DFT results

The (01-12) face of rhombohedral Al3Hf2Ni (R-3m) (no spin) was studied in DFT-r2SCAN, where its E_surf equals 2.13 J m⁻².

The (103) face of tetragonal AlCuZr4 (P4/mmm) was studied in DFT-r2SCAN, where its E_surf equals 1.70 J m⁻².

The (110) face of tetragonal GeSi2V5 (I4/mcm) was studied in DFT-PBEsol, where its E_surf equals 2.69 J m⁻².

The (110) surface of Pd3Ag5 (Cmmm) was studied in DFT-r2SCAN, where its E_surf equals 1.31 J m⁻².

Within DFT-r2SCAN, the (51-1) face of monoclinic GeIr2Ni8 (C2/m) is found to have an E_surf of 1.98 J m⁻².

Within DFT-r2SCAN, the (112) face of orthorhombic HfSc3Si8 (Pmm2) is found to have an E_surf of 1.47 J m⁻².

Within r2SCAN+D4, the (40-1) face of monoclinic Bi3SbTe6 (Cm) is found to have an E_surf of 0.30 J m⁻².

The (01-12) face of rhombohedral Hf2Mn3Ni (R-3m) was studied in DFT-r2SCAN, where its E_surf equals 2.25 J m⁻².

Within DFT-r2SCAN, the (20-1) face of monoclinic Ag2Au2In (C2/c) is found to have an E_surf of 0.81 J m⁻².

The (112) face of orthorhombic Co2Ge2Ni (Pmma) (no spin) was studied in DFT-PBEsol, where its E_surf equals 2.19 J m⁻².

Within r2SCAN+rVV10, the (211) surface of cubic BaSnO3 (Pm-3m) is found to have an E_surf of 1.65 J m⁻².

The (001) surface of InAlSb2 (P-4m2) was studied in r2SCAN+rVV10, where its E_surf equals 0.78 J m⁻².